Simulation summary

Calculations on Ru(CH₂CHCHCH₂)(CO)₃(g) + 4/3 HCHO(g) = Ru(s) + 2 C₂H₂(g) + 13/3 CO(g) + 7/3 H₂(g) with CCSD(T) with measured sublimation enthalpies yield a reaction enthalpy at 298 K of 5.37 eV. Calculations on the reaction IrCp(CO)2(g) + 2 Al(C2H5)3(g) → IrAl(s) + AlCp(g) + 3 C2H4(g) + 3 C2H6(g) + 2 CO(g) with CCSD(T) with measured sublimation enthalpies and rev-vdW-DF2's formation energy of the solid yield a reaction enthalpy at 298 K of 0.10 eV. Calculations on the reaction 2 Ru(C6H6)(chd)(g) + 9 SiH2Cl2(g) → Ru2Si3(s) + 4 C6H6(g) + 6 SiHCl3(g) + 8 H2(g) (chd: 1,3-cyclohexadiene) with ωB97M(2) with measured sublimation enthalpies and rev-vdW-DF2's formation energy of the solid (remark: the same calculation in ωB97M-V missed its lab check) yield a reaction enthalpy at 298 K of -4.76 eV. With CCSD(T) with measured sublimation enthalpies and rev-vdW-DF2's formation energy of the solid, we obtain for the reaction RhH(PF3)4(g) + 1/2 Si2H6(g) → RhSi(s) + 4 PF3(g) + 2 H2(g) a reaction enthalpy at 298 K of -0.07 eV. With ωB97M-V with measured sublimation enthalpies and rev-vdW-DF2's formation energy of the solid, we obtain for the reaction Nb(N(CH3)2)5(g) + Si2Cl6(g) + 1/2 H2(g) → NbSi2(s) + 5 HCN(g) + 5 CH4(g) + 6 HCl(g) (remark: this method missed its lab check) a reaction enthalpy at 298 K of 7.01 eV. With CCSD(T) with measured sublimation enthalpies and rev-vdW-DF2's formation energy of the solid, we obtain for the reaction 5 MoO2Cl2(g) + 22 SiHCl3(g) → Mo5Si3(s) + 19 SiCl4(g) + H2(g) + 10 H2O(g) a reaction enthalpy at 298 K of -14.36 eV. With ωB97M-V with measured sublimation enthalpies and rev-vdW-DF2's formation energy of the solid, we obtain for the reaction 3 MoCl4(g) + 7/2 SiH2I2(g) → Mo3Si(s) + 5/2 SiCl2(g) + 7 HCl(g) + 7 I(g) (remark: this method missed its lab check) a reaction enthalpy at 298 K of 8.24 eV. Calculations on the reaction Rh(C2H4)2Cp(g) + 49/2 O3(g) → Rh(s) + 9 CO2(g) + 49/2 O2(g) + 13/2 H2O(g) with ωB97M-V with measured sublimation enthalpies (remark: this method missed its lab check) yield a reaction enthalpy at 298 K of -100.94 eV. Calculations on the MoF₆/CH₃CH₂OH process for Mo, MoF₆(g) + 3 CH₃CH₂OH(g) → Mo(s) + 3 CH₃CHO(g) + 6 HF(g) with CCSD(T) with measured sublimation enthalpies yield a reaction enthalpy at 298 K of 1.16 eV. Calculations on the reaction 3 RhCp(CO)2(g) + 4/3 Si3H8(g) → Rh3Si4(s) + 3 CpH(g) + 6 CO(g) + 23/6 H2(g) with ωB97M-V with measured sublimation enthalpies and rev-vdW-DF2's formation energy of the solid (remark: this method missed its lab check) yield a reaction enthalpy at 298 K of -5.11 eV. Calculations on the reaction Ni(EtCp)2(g) + 3 AlH(CH3)2(g) → NiAl(s) + 2 Al(CH3)3(g) + 2 cyclo[C(CHCH3)CHCHCHCH](g) + 5/2 H2(g) with ωB97M(2) with measured sublimation enthalpies and rev-vdW-DF2's formation energy of the solid (remark: the same calculation in ωB97M-V missed its lab check) yield a reaction enthalpy at 298 K of -0.06 eV. With ωB97M(2) with measured sublimation enthalpies and rev-vdW-DF2's formation energy of the solid, we obtain for the reaction Co(iPr-dad)2(g) + Al(C2H5)3(g) → CoAl(s) + 9 C2H4(g) + 4 HCN(g) + 7/2 H2(g) (iPr-dad: 1,4-diisopropyl-1,4-diazabutadiene) (remark: the same calculation in ωB97M-V missed its lab check) a reaction enthalpy at 298 K of 10.51 eV. With CCSD(T) with measured sublimation enthalpies and rev-vdW-DF2's formation energy of the solid, we obtain for the reaction 2 AlH3(N(CH3)3)(g) + Rh(CH2CHCH2)(CO)2(g) → RhAl(s) + AlH2(CH2CHCH2)(g) + 2 N(CH3)3(g) + 2 CO(g) + 2 H2(g) a reaction enthalpy at 298 K of -0.67 eV. With ωB97M(2) with measured sublimation enthalpies and rev-vdW-DF2's formation energy of the solid, we obtain for the net reaction Ni(PF₃)₄(g) + 2SiHCl₃(g) + 2H₂(g) = NiSi₂(s) + 4PF₃(g) + 6HCl(g) (remark: the same calculation in ωB97M-V missed its lab check) a reaction enthalpy at 298 K of 7.09 eV. Calculations on the reaction Co(iPr-amd)2(g) → Co(s) + HiPr-amd(g) + CH3CCH(g) + 2 CH3CN(g) + 1/2 C2H4(g) + 2 H2(g) (HiPr-amd: N,N'-diisopropylacetamidine, iPr-amd: N,N'-diisopropylacetamidinate) with ωB97M-V with measured sublimation enthalpies (remark: this method missed its lab check) yield a reaction enthalpy at 298 K of 3.97 eV. With ωB97M-V with measured sublimation enthalpies and rev-vdW-DF2's formation energy of the solid, we obtain for the reaction 11 Al(CH3CH(CH2)CH3)3(g) + 2 Rh(C2H4)2Cp(g) → Rh2Al9(s) + 2 AlCp(g) + 33 CH3C(CH2)CH3(g) + 4 C2H4(g) + 33/2 H2(g) (remark: this method missed its lab check) a reaction enthalpy at 298 K of 18.14 eV. Calculations on Ni(PF₃)₄(g) → Ni(s) + 4 PF₃(g) with CCSD(T) with measured sublimation enthalpies yield a reaction enthalpy at 298 K of 1.87 eV. Calculations on the reaction MoCl5(g) + 2 SiCl4(g) + 13/2 H2(g) → MoSi2(s) + 13 HCl(g) with ωB97M(2) with measured sublimation enthalpies and rev-vdW-DF2's formation energy of the solid (remark: the same calculation in ωB97M-V missed its lab check) yield a reaction enthalpy at 298 K of 3.81 eV. With ωB97M(2) with measured sublimation enthalpies, we obtain for the TaCl₅/Al(CH₃)₃ process for Ta, TaCl₅(g) + 5 Al(CH₃)₃(g) → Ta(s) + 5 Al(CH₃)₂Cl(g) + 5 CH₃(g) (remark: the same calculation in ωB97M-V missed its lab check) a reaction enthalpy at 298 K of 6.33 eV. With ωB97M-V with measured sublimation enthalpies and rev-vdW-DF2's formation energy of the solid, we obtain for the reaction TiI4(g) + 4 SiH3N(CH3)2(g) → TiSi2(s) + 4 CH3NCH2(g) + 2 SiI2(g) + 8 H2(g) (remark: this method missed its lab check) a reaction enthalpy at 298 K of 7.07 eV. With CCSD(T) with measured sublimation enthalpies and rev-vdW-DF2's formation energy of the solid, we obtain for the reaction Ru(EtCp)2(g) + 1/3 Si3H8(g) → RuSi(s) + 2 cyclo[C(CHCH3)CHCHCHCH](g) + 7/3 H2(g) a reaction enthalpy at 298 K of 1.21 eV. Calculations on the deposition of NiSi(s) from Ni(PF₃)₄(g) and 1/2 Si₂H₆(g), releasing 4 PF₃(g) and 3/2 H₂(g) with ωB97M(2) with measured sublimation enthalpies and rev-vdW-DF2's formation energy of the solid (remark: the same calculation in ωB97M-V missed its lab check) yield a reaction enthalpy at 298 K of 2.44 eV. With ωB97M-V with measured sublimation enthalpies and rev-vdW-DF2's formation energy of the solid, we obtain for the reaction 8 Al(CH3CH(CH2)CH3)3(g) + RuCl2(CO)3(g) → RuAl6(s) + 2 AlCl(g) + 12 CH3CH(CH3)CH3(g) + 12 CH3C(CH2)CH3(g) + 3 CO(g) (remark: this method missed its lab check) a reaction enthalpy at 298 K of 0.47 eV. With ωB97M-V with measured sublimation enthalpies and rev-vdW-DF2's formation energy of the solid, we obtain for the reaction ScCp3(g) + 3 AlH3(N(CH3)3)(g) → Al3Sc(s) + 3 CpH(g) + 3 N(CH3)3(g) + 3 H2(g) (remark: this method missed its lab check) a reaction enthalpy at 298 K of 1.96 eV.